amorphous form of InGaZnO4, O atom (bonded to 1 In and 2 Ga; 3.09 Å from the defect) at an O vacancy holding one H (charge +1; as H on metal; the missing O was bonded to 3 In and 1 Ga; nearest metals In at 2.1 Å, In at 2.2 Å, Ga at 2.3 Å, In at 2.3 Å and Ga at 3.3 Å); DFT (r2SCAN) (remark: such values missed their lab check; a learned potential made the glass); quadrupole coupling C_Q of ¹⁷O 3.01 MHz; field-gradient asymmetry η 0.62
alpha-quartz SiO2 [#154], vacancy–Ge defect pair (VO–GeSi), charge +1, spin 1/2, about C1 symmetry, nucleus: O with 1 Si at 1.61 Å and 1 Ge at 1.75 Å, 1.75 Å from the atom with the most spin, the 2nd highest in isotropic coupling's size of 3 such; r2SCAN on HSE06 geometries (remark: this charge is never the stable one; in a test radical the isotropic part was over 25% off the all-electron value); isotropic ¹⁷O hyperfine coupling a -85.9 MHz; axial ¹⁷O hyperfine coupling b (A∥ = a + 2b) -12.4 MHz